Simulation summary

[r2SCAN+rVV10] TlPb2BrCl6 (C2/m): formation energy = -1.2 eV/atom